| crystal | space group | system | method | result |
|---|---|---|---|---|
| rocksalt tin monosulfide | Fm3̄m | - | r²SCAN | mean absorption cross section per unit volume of a small sphere in water at wavelengths from 400 to 700 nm 7.9 μm² per μm³ |
| Sc₂TaWC₄ | R3̄m | - | PBEsol with the coupling to phonons | electronic heat capacity coefficient γ_el 11.34 mJ/(mol K²) |
| Li₂BaGeSe₄ | I4̄2m | - | r²SCAN | net spin moment 0.0 Bohr magnetons per atom |
| tin tungstate | I4₁/a | gap: G0W0 | the Bethe-Salpeter equation (on r²SCAN's bands, from G0W0's gap) | calculated energy of the lowest optically active exciton (with E_g from G0W0) 3.29 eV |